Calculated properties

1. O interstitial in an amorphous Ga-Zn mixed oxide (Ga:Zn = 1:1 by moles of metal), average over sites: r²SCAN (remark: a learned potential made the glass; not checked against measurements; it may sooner change its charge at most sites; a lower hop is often missed) lowest single-hop barrier (charge 0, the O-O bond passes to another pair of O) 0.98 eV
2. Aurivillius-phase SrBi2Ta2O9 (Cmc21), C on Ta's site, with the pure elements as reservoirs: HSE06 (remark: a hybrid suits this metal reservoir poorly; not checked against measurements) formation energy with Fermi level in mid gap 7.95 eV, most stable charge with Fermi level in mid gap -1 e, formation energy with Fermi level at valence band top (charge +3) 5.05 eV, formation energy with Fermi level at valence band top (charge -1) 9.83 eV